Computed values

compound  space group  case  method  remark  result
TiNbAlC  P-3m1  +2.4% uniaxial strain along [0001]  PET-OMAD-S (machine-learned potential)  -  elastic strain energy 5.596 meV/atom; uniaxial stress (tension positive) 5.513 GPa
HfSnSi2O8  I-4m2  -1.5% biaxial strain in the (001) plane, other dimensions held  PBEsol  doubtful  elastic strain energy 7.865 meV/atom
molybdenum(IV) sulfide  -  atomically thin sheet, -0.8% uniaxial strain in its plane, at right angles to a shortest lattice vector  GFN1-xTB (tight binding)  -  elastic strain energy 0.495 meV/atom; uniaxial stress as force per unit width (positive for tension) -0.644 N/m
Pt2Pd3RuSi3  Pm  -0.75% uniaxial strain along [100]  PET-OMat-S (machine-learned potential)  -  elastic strain energy 0.380 meV/atom; uniaxial stress (tension positive) -1.084 GPa